Relaxed structures from a DFT study of SiHMe3 adsorbed on θ-TaN(0001), with a full layer of NH in the places of the next N

They can include metastable forms and reference structures, such as a clean host or a free molecule. Learned potentials proposed many of the starting structures, and made any amorphous part.

A slab (C3H22N48SiTa48), relaxed in r2SCAN+rVV10 with the first 36 atoms held:
122
Lattice="10.1499 0 0 -5.0749 8.79 0 0 0 32" pbc="T T F"
Ta 0 0 5
Ta 5.075 0 5
Ta 2.537 1.465 5
Ta 7.612 1.465 5
Ta 0 2.93 5
Ta 5.075 2.93 5
Ta -2.537 4.395 5
Ta 2.537 4.395 5
Ta 0 5.86 5
Ta 5.075 5.86 5
Ta -2.537 7.325 5
Ta 2.537 7.325 5
N 3.383 0 6.44
N 8.458 0 6.44
N 0.846 1.465 6.44
N 5.921 1.465 6.44
N -1.692 2.93 6.44
N 3.383 2.93 6.44
N 0.846 4.395 6.44
N 5.921 4.395 6.44
N -1.692 5.86 6.44
N 3.383 5.86 6.44
N -4.229 7.325 6.44
N 0.846 7.325 6.44
Ta 0 0 7.88
Ta 5.075 0 7.88
Ta 2.537 1.465 7.88
Ta 7.612 1.465 7.88
Ta 0 2.93 7.88
Ta 5.075 2.93 7.88
Ta -2.537 4.395 7.88
Ta 2.537 4.395 7.88
Ta 0 5.86 7.88
Ta 5.075 5.86 7.88
Ta -2.537 7.325 7.88
Ta 2.537 7.325 7.88
N 3.383 0 9.313
N 8.458 -0.001 9.312
N 0.846 1.465 9.313
N 5.92 1.465 9.312
N -1.691 2.929 9.313
N 3.382 2.929 9.313
N 0.846 4.394 9.313
N 5.921 4.394 9.312
N -1.692 5.86 9.313
N 3.382 5.859 9.313
N -4.229 7.324 9.312
N 0.845 7.325 9.313
Ta 5.074 -0.001 10.769
Ta 2.536 1.464 10.772
Ta 7.612 1.464 10.769
Ta 0 2.929 10.772
Ta 5.074 2.929 10.77
Ta -2.538 4.394 10.769
Ta 2.536 4.393 10.772
Ta -0.001 5.858 10.77
Ta 5.074 5.858 10.769
Ta -2.539 7.324 10.769
Ta 2.536 7.323 10.769
Ta 5.074 8.789 10.77
N 3.382 0 12.175
N 0.845 1.464 12.178
N 5.921 1.464 12.174
N -1.691 2.929 12.175
N 3.383 2.929 12.178
N 0.845 4.394 12.178
N 5.921 4.394 12.174
N -1.693 5.86 12.174
N 3.382 5.858 12.175
N 0.845 7.325 12.174
N 5.919 7.323 12.174
N 3.382 8.788 12.174
Ta 5.073 0.001 13.636
Ta 2.536 1.465 13.644
Ta 7.614 1.462 13.636
Ta 0 2.928 13.645
Ta 5.076 2.928 13.635
Ta -2.536 4.394 13.636
Ta 2.535 4.392 13.644
Ta -0.002 5.86 13.635
Ta 5.073 5.855 13.636
Ta -2.541 7.325 13.636
Ta 2.534 7.321 13.636
Ta 5.072 8.786 13.635
N 8.458 -0.001 14.87
N 0.842 1.459 14.874
N 5.923 1.466 14.87
N 3.391 2.931 14.874
N 8.452 2.931 14.871
N 0.842 4.402 14.874
N 5.923 4.396 14.87
N -1.692 5.862 14.87
N 3.387 5.867 14.871
N -4.23 7.324 14.87
N 0.845 7.327 14.87
N -1.688 8.785 14.871
H 8.459 0.007 15.882
H 0.823 1.423 15.884
H 5.926 1.469 15.882
H 3.442 2.938 15.884
H 8.407 2.936 15.882
H 0.822 4.449 15.884
H 5.926 4.404 15.882
H -1.691 5.867 15.882
H 3.414 5.914 15.881
H -4.223 7.329 15.882
H 0.851 7.334 15.882
H -1.661 8.75 15.882
H -0.097 2.931 17.149
H 2.594 1.388 17.151
H 2.584 4.489 17.153
C 2.584 1.407 18.245
C -0.077 2.925 18.243
C 2.568 4.471 18.247
H 2.097 0.492 18.591
H 3.621 1.385 18.589
H -0.615 2.037 18.583
H -0.627 3.803 18.592
H 3.603 4.508 18.598
H 2.068 5.381 18.588
Si 1.691 2.934 18.855
H 1.689 2.933 20.348

A slab (C3H22N48SiTa48), relaxed in r2SCAN+rVV10 with the first 36 atoms held:
122
Lattice="10.1499 0 0 -5.0749 8.79 0 0 0 32" pbc="T T F"
Ta 0 0 5
Ta 5.075 0 5
Ta 2.537 1.465 5
Ta 7.612 1.465 5
Ta 0 2.93 5
Ta 5.075 2.93 5
Ta -2.537 4.395 5
Ta 2.537 4.395 5
Ta 0 5.86 5
Ta 5.075 5.86 5
Ta -2.537 7.325 5
Ta 2.537 7.325 5
N 3.383 0 6.44
N 8.458 0 6.44
N 0.846 1.465 6.44
N 5.921 1.465 6.44
N -1.692 2.93 6.44
N 3.383 2.93 6.44
N 0.846 4.395 6.44
N 5.921 4.395 6.44
N -1.692 5.86 6.44
N 3.383 5.86 6.44
N -4.229 7.325 6.44
N 0.846 7.325 6.44
Ta 0 0 7.88
Ta 5.075 0 7.88
Ta 2.537 1.465 7.88
Ta 7.612 1.465 7.88
Ta 0 2.93 7.88
Ta 5.075 2.93 7.88
Ta -2.537 4.395 7.88
Ta 2.537 4.395 7.88
Ta 0 5.86 7.88
Ta 5.075 5.86 7.88
Ta -2.537 7.325 7.88
Ta 2.537 7.325 7.88
N 3.383 -0.001 9.313
N 8.458 -0.001 9.313
N 0.845 1.464 9.312
N 5.92 1.464 9.313
N 3.383 2.93 9.313
N 8.457 2.929 9.313
N 0.845 4.395 9.313
N 5.92 4.395 9.312
N -1.692 5.859 9.313
N 3.383 5.86 9.313
N -4.229 7.324 9.313
N 0.845 7.324 9.313
Ta 2.537 1.464 10.769
Ta 7.611 1.462 10.77
Ta -0.002 2.928 10.769
Ta 5.074 2.929 10.769
Ta 2.536 4.395 10.77
Ta 7.611 4.393 10.77
Ta -0.001 5.859 10.771
Ta 5.074 5.859 10.769
Ta -2.537 7.324 10.77
Ta 2.536 7.324 10.771
Ta -0.001 8.788 10.771
Ta 5.074 8.788 10.769
N 3.383 0 12.176
N 0.845 1.464 12.173
N 5.919 1.465 12.176
N 3.381 2.932 12.174
N 8.456 2.926 12.175
N 0.844 4.393 12.176
N 5.92 4.394 12.174
N -1.692 5.858 12.176
N 3.384 5.86 12.176
N -4.227 7.324 12.174
N 0.845 7.324 12.178
N 3.384 8.788 12.176
Ta 2.536 1.467 13.635
Ta 7.609 1.459 13.64
Ta -0.004 2.926 13.635
Ta 5.071 2.93 13.635
Ta 2.534 4.397 13.64
Ta 7.611 4.389 13.635
Ta -0.002 5.857 13.64
Ta 5.077 5.86 13.635
Ta -2.534 7.323 13.64
Ta 2.537 7.323 13.64
Ta -5.073 8.787 13.635
Ta -0.002 8.789 13.64
N 3.381 0.007 14.871
N 8.465 0.001 14.872
N 0.846 1.466 14.869
N 5.917 1.472 14.872
N 3.383 2.933 14.871
N 8.457 2.929 14.872
N 0.843 4.39 14.871
N 5.921 4.396 14.87
N -1.694 5.855 14.872
N 3.39 5.861 14.872
N -4.227 7.326 14.872
N 0.846 7.326 14.871
H 3.359 0.046 15.882
H 8.51 0.011 15.882
H 0.85 1.472 15.881
H 5.905 1.515 15.882
H -1.69 2.932 15.884
H 3.384 2.941 15.884
H 0.831 4.358 15.882
H 5.924 4.402 15.882
H -1.715 5.829 15.883
H 3.432 5.862 15.882
H -4.22 7.332 15.884
H 0.849 7.332 15.88
H 6.827 0.097 17.199
H 1.732 5.778 17.209
H -0.953 7.345 17.206
C 6.818 0.076 18.292
C 1.713 5.802 18.303
C -0.926 7.36 18.299
H 7.855 0.093 18.636
H 6.337 0.994 18.64
H 1.208 4.896 18.648
H -1.457 8.254 18.635
H 2.747 5.761 18.655
H -1.48 6.489 18.658
Si 0.843 7.345 18.908
H 0.844 7.35 20.4

A slab (C3H22N48SiTa48), relaxed in rev-vdW-DF2 with the first 36 atoms held:
122
Lattice="10.1844 0 0 -5.0922 8.8199 0 0 0 32.1088" pbc="T T F"
Ta 0 0 5.017
Ta 5.092 0 5.017
Ta 2.546 1.47 5.017
Ta 7.638 1.47 5.017
Ta 0 2.94 5.017
Ta 5.092 2.94 5.017
Ta -2.546 4.41 5.017
Ta 2.546 4.41 5.017
Ta 0 5.88 5.017
Ta 5.092 5.88 5.017
Ta -2.546 7.35 5.017
Ta 2.546 7.35 5.017
N 3.394 0 6.462
N 8.487 0 6.462
N 0.849 1.47 6.462
N 5.941 1.47 6.462
N -1.698 2.94 6.462
N 3.395 2.94 6.462
N 0.849 4.41 6.462
N 5.941 4.41 6.462
N -1.698 5.88 6.462
N 3.394 5.88 6.462
N -4.243 7.35 6.462
N 0.849 7.35 6.462
Ta 0 0 7.907
Ta 5.092 0 7.907
Ta 2.546 1.47 7.907
Ta 7.638 1.47 7.907
Ta 0 2.94 7.907
Ta 5.092 2.94 7.907
Ta -2.546 4.41 7.907
Ta 2.546 4.41 7.907
Ta 0 5.88 7.907
Ta 5.092 5.88 7.907
Ta -2.546 7.35 7.907
Ta 2.546 7.35 7.907
N 3.394 0 9.345
N 8.487 0 9.344
N 0.849 1.47 9.345
N 5.941 1.47 9.344
N -1.697 2.94 9.345
N 3.394 2.94 9.345
N 0.849 4.41 9.345
N 5.941 4.41 9.344
N -1.697 5.88 9.345
N 3.394 5.879 9.345
N -4.244 7.35 9.344
N 0.848 7.35 9.344
Ta 5.091 0 10.806
Ta 2.545 1.47 10.808
Ta 7.638 1.469 10.806
Ta 0 2.939 10.808
Ta 5.091 2.939 10.806
Ta -2.546 4.409 10.806
Ta 2.545 4.409 10.808
Ta 0 5.879 10.806
Ta 5.091 5.878 10.806
Ta -2.547 7.349 10.806
Ta 2.545 7.348 10.806
Ta 5.092 8.819 10.806
N 3.394 0.001 12.216
N 8.487 -0.001 12.214
N 0.848 1.47 12.218
N 5.942 1.47 12.214
N -1.697 2.94 12.216
N 3.395 2.94 12.218
N 0.849 4.41 12.218
N 5.942 4.41 12.214
N -1.698 5.881 12.214
N 3.394 5.879 12.216
N -4.244 7.349 12.214
N 0.848 7.351 12.214
Ta 5.091 0.001 13.681
Ta 2.545 1.469 13.687
Ta 7.639 1.468 13.681
Ta 0 2.939 13.687
Ta 5.093 2.939 13.68
Ta -2.545 4.41 13.681
Ta 2.545 4.409 13.687
Ta -0.002 5.881 13.68
Ta 5.092 5.877 13.681
Ta -2.548 7.35 13.681
Ta 2.544 7.348 13.681
Ta 5.091 8.817 13.68
N 8.487 0 14.921
N 0.846 1.466 14.924
N 5.942 1.472 14.921
N 3.401 2.941 14.924
N 8.481 2.941 14.922
N 0.847 4.417 14.924
N 5.943 4.411 14.921
N -1.697 5.882 14.921
N 3.399 5.887 14.922
N -4.243 7.35 14.922
N 0.849 7.352 14.921
N -1.694 8.816 14.922
H 8.488 0.006 15.943
H 0.827 1.44 15.944
H 5.946 1.474 15.943
H 3.442 2.942 15.944
H 8.446 2.946 15.942
H 5.946 4.418 15.943
H 0.834 4.456 15.944
H -1.696 5.886 15.943
H 3.42 5.925 15.942
H -4.239 7.354 15.943
H 0.853 7.359 15.943
H -1.671 8.788 15.942
H 2.57 1.357 17.293
H -0.108 2.983 17.294
H 2.638 4.49 17.295
C 2.549 1.379 18.395
C -0.079 2.989 18.395
C 2.629 4.459 18.396
H 2.023 0.475 18.74
H -0.599 3.896 18.742
H 3.675 4.456 18.742
H 3.589 1.321 18.753
H -0.648 2.117 18.753
H 2.159 5.388 18.756
Si 1.7 2.942 19.006
H 1.7 2.941 20.507

A slab (C3H22N48SiTa48), relaxed in vdW-DF2 with the first 36 atoms held:
122
Lattice="10.427 0 0 -5.2135 9.03 0 0 0 32.8736" pbc="T T F"
Ta 0 0 5.137
Ta 5.214 0 5.137
Ta 2.606 1.505 5.137
Ta 7.82 1.505 5.137
Ta 0 3.01 5.137
Ta 5.214 3.01 5.137
Ta -2.606 4.515 5.137
Ta 2.606 4.515 5.137
Ta 0 6.02 5.137
Ta 5.213 6.02 5.137
Ta -2.606 7.525 5.137
Ta 2.606 7.525 5.137
N 3.475 0 6.616
N 8.689 0 6.616
N 0.869 1.505 6.616
N 6.083 1.505 6.616
N -1.738 3.01 6.616
N 3.475 3.01 6.616
N 0.869 4.515 6.616
N 6.083 4.515 6.616
N -1.738 6.02 6.616
N 3.475 6.02 6.616
N -4.345 7.525 6.616
N 0.869 7.525 6.616
Ta 0 0 8.095
Ta 5.214 0 8.095
Ta 2.606 1.505 8.095
Ta 7.82 1.505 8.095
Ta 0 3.01 8.095
Ta 5.214 3.01 8.095
Ta -2.606 4.515 8.095
Ta 2.606 4.515 8.095
Ta 0 6.02 8.095
Ta 5.213 6.02 8.095
Ta -2.606 7.525 8.095
Ta 2.606 7.525 8.095
N 3.475 0 9.566
N 8.689 -0.001 9.566
N 0.869 1.505 9.566
N 6.082 1.505 9.566
N -1.738 3.01 9.566
N 3.475 3.01 9.566
N 0.869 4.514 9.566
N 6.082 4.514 9.566
N -1.738 6.02 9.566
N 3.475 6.019 9.566
N -4.345 7.524 9.566
N 0.868 7.525 9.566
Ta 5.213 -0.001 11.065
Ta 2.606 1.504 11.066
Ta 7.82 1.504 11.065
Ta 0 3.009 11.066
Ta 5.213 3.009 11.065
Ta -2.607 4.514 11.065
Ta 2.606 4.514 11.066
Ta -0.001 6.019 11.065
Ta 5.213 6.019 11.065
Ta -2.608 7.525 11.065
Ta 2.606 7.524 11.065
Ta 5.213 9.029 11.065
N 3.475 0 12.507
N 0.868 1.504 12.508
N 6.083 1.504 12.506
N -1.738 3.009 12.507
N 3.476 3.009 12.508
N 0.868 4.515 12.508
N 6.083 4.514 12.506
N -1.739 6.02 12.506
N 3.475 6.019 12.507
N 0.868 7.525 12.506
N 6.082 7.524 12.506
N 3.475 9.029 12.506
Ta 5.212 0.001 14.009
Ta 2.605 1.505 14.014
Ta 7.821 1.503 14.009
Ta 0 3.009 14.014
Ta 5.214 3.009 14.008
Ta -2.606 4.514 14.009
Ta 2.605 4.513 14.014
Ta -0.002 6.02 14.008
Ta 5.212 6.017 14.009
Ta -2.609 7.525 14.01
Ta 2.604 7.522 14.009
Ta 5.212 9.027 14.008
N 8.689 0 15.26
N 0.867 1.501 15.261
N 6.083 1.506 15.26
N 3.481 3.011 15.261
N 8.685 3.011 15.26
N 0.867 4.52 15.261
N 6.084 4.516 15.26
N -1.738 6.022 15.26
N 3.478 6.025 15.26
N -4.345 7.525 15.26
N 0.869 7.527 15.259
N -1.735 9.027 15.26
H 8.69 0.003 16.277
H 0.853 1.477 16.277
H 6.086 1.508 16.277
H 3.514 3.013 16.276
H 8.662 3.013 16.276
H 6.087 4.52 16.277
H 0.853 4.55 16.276
H -1.737 6.025 16.277
H 3.492 6.049 16.276
H -4.343 7.527 16.277
H 0.871 7.531 16.277
H -1.721 9.009 16.276
H 2.658 1.432 17.732
H -0.094 3.014 17.731
H 2.653 4.606 17.732
C 2.641 1.467 18.825
C -0.056 3.012 18.825
C 2.63 4.575 18.826
H 2.151 0.555 19.18
H 3.677 1.446 19.177
H -0.593 2.125 19.175
H -0.6 3.892 19.179
H 3.664 4.606 19.181
H 2.13 5.483 19.175
Si 1.738 3.018 19.436
H 1.738 3.017 20.925
